{"compound": "amorphous InGaZnO₄ (a-InGaZnO₄)", "system": "In atom (bonded to 6 O; 3.93 Å from the defect) at interstitial H (charge -1; as H on metal; nearest metals Ga at 1.6 Å, Zn at 1.8 Å, Zn at 2.9 Å, Zn at 3.2 Å and Zn at 3.3 Å)", "method": "LAK on r2SCAN geometries", "remark": "such values missed their lab check, which had only other elements; a learned potential made the glass; the structure isn't a minimum in HSE06; usually not the lowest form at this charge", "¹¹⁵In NQCC (C_Q) [MHz]": 118}